First-principles data

[DFT (r2SCAN)] Ru substituting for Mo at the (114)[1-10] symmetric tilt grain boundary in C11b MoSi2, substituting for Mo 2.1 Å from the boundary plane, one solute atom per 0.81 nm² (remark: not checked against measurements): energy change on moving the solute from a substitutional site in bulk MoSi₂ to the segregation site = -0.60 eV
[DFT (r2SCAN)] Co at a Mo site of the coincidence interface joining the (110) face of tetragonal MoSi₂ to the (0001) face of β-Si₃N₄, most compressed Mo site, solute density 1/0.53 nm⁻², coincidence cell 3:1, twist 29.9°, ε(Si₃N₄) = 3.1%, 2.8% (remark: not checked against measurements; an idealized interface, with no sites tried inside the Si3N4): energy change on moving the solute from a substitutional site in bulk MoSi₂ to the segregation site = -2.95 eV
[DFT (r2SCAN)] Al substituting for Mo at the coincidence interface of tetragonal MoSi2(110) with N-terminated WC-type TaN(0001), one solute atom per 0.71 nm², matched at 4:9 surface cells, rotated by 0.1°, TaN strained by 2.8% and 2.5% (remark: not checked against measurements; an idealized interface, with no sites tried inside the TaN; a lower, rearranged form isn't counted; may not be fully relaxed): E_seg at the most stable segregation site, relative to a substitutional site in bulk MoSi₂ (negative if bound) = -4.15 eV
[DFT (r2SCAN)] B at a Si site of the coincidence interface joining the (110) face of tetragonal MoSi₂ to the (110) face of bcc Ta, interface of 3:7 surface cells, lattices rotated 24.7° relative to each other, Ta strain components 1.4% and -3.1%, one Si atom per 1.06 nm² replaced by the solute at 0.3 Å from the interface (remark: not checked against measurements; an idealized interface, with no sites tried inside the Ta; the solute relaxes over 1 Å off that site): energy change on moving the solute from a substitutional site in bulk MoSi₂ to the segregation site = -0.23 eV
[DFT (r2SCAN)] Cu in place of Si at the MoSi₂(110) (tetragonal) / TiN(111) (Ti-terminated) coincidence interface, most compressed Si site, solute density 1/0.71 nm⁻², coincidence cell 4:9, twist 0.1°, ε(TiN) = 0.9%, 0.6% (remark: not checked against measurements; an idealized interface, with no sites tried inside the TiN): energy change on moving the solute from a substitutional site in bulk MoSi₂ to the segregation site = -0.32 eV
[DFT (r2SCAN)] Ti substituting for Si at the coincidence interface of tetragonal MoSi2(110) with Si-terminated 3C-SiC(111), substituting for Si 1.3 Å from the interface plane, one solute atom per 0.71 nm², matched at 4:9 surface cells, rotated by 0.1°, SiC strained by -2% and -2.3% (remark: not checked against measurements; an idealized interface, with no sites tried inside the SiC): energy change on moving the solute from a substitutional site in bulk MoSi₂ to the segregation site = -1.56 eV
[DFT (r2SCAN)] S substituting for Mo at the coincidence interface of tetragonal MoSi2(110) with N-terminated wurtzite AlN(000-1), substituting for Mo 1.4 Å from the interface plane, one solute atom per 0.71 nm², matched at 4:9 surface cells, rotated by 0.1°, AlN strained by -2.8% and -3.1% (remark: not checked against measurements; an idealized interface, with no sites tried inside the AlN; may depend strongly on the coverage; the solute relaxes over 1 Å off that site): energy change on moving the solute from a substitutional site in bulk MoSi₂ to the segregation site = -3.98 eV
[rev-vdW-DF2] Cu substituting for Mo at the coincidence interface of tetragonal MoSi2(110) with two sheets of graphene, one solute atom per 0.71 nm², matched at 4:13 surface cells, rotated by 13.9°, graphene strained by 2.1% and 1.8% (remark: not checked against measurements; an idealized interface, with no sites tried inside the graphene): E_seg at the most stable segregation site, relative to a substitutional site in bulk MoSi₂ (negative if bound) = -2.68 eV
[DFT (r2SCAN)] As on the Si site at the metastable configuration of the tetragonal MoSi₂(110)/α-quartz SiO₂(0001) coincidence interface, quartz O-terminated, one solute per 1.59 nm² of interface, lattice-matched at 9:7 surface cells with a 19° twist, mismatch strain of 4.4% and 4% taken up by SiO₂ (remark: not checked against measurements; an idealized interface, with no sites tried inside the SiO2; the partner has distorted; the clean interface may be only metastable; may not be fully relaxed; the host has moments that may be an artifact): E_seg at the most stable segregation site, relative to a substitutional site in bulk MoSi₂ (negative if bound) = -0.98 eV
[DFT (r2SCAN)] boron substituted on an Si site at the coincidence interface of tetragonal MoSi₂(110) with ruthenium(0001), solute replacing Si at its most open site, area per solute 1.24 nm², 7:19 surface unit-cell matching, misorientation 4.2°, Ru ε = 1.6% / 1.3% (remark: not checked against measurements; an idealized interface, with no sites tried inside the Ru): energy change on moving the solute from a substitutional site in bulk MoSi₂ to the segregation site = 0.23 eV